At the HSE06 level, O vacancy with added N near the amorphous Al₂O₃/amorphous In₃GaZn₂O₈ interface (0.4 Å deep in a-Al₂O₃, measured from interface 2) (remark: one site in one model) shows a total spin magnetic moment (q = +5) of 0.00 μB, a shortest bond length of the N atom, to O, charge state +5 of 1.203 Å and an IAO partial charge on N (charge state +5) of 0.39 e.